* non-crystalline SiO2 bearing 4.1 surface OH groups per nm², reaction O-H* + SiH2(NEt2)2 → O-SiH(NEt2)2* + H2 (first ligand exchange), calculated in a cell of 1.45 square nanometers: r²SCAN+rVV10 (remark: one patch of a glass that a learned potential made) length of the new Si-O bond in the product 1.65 Å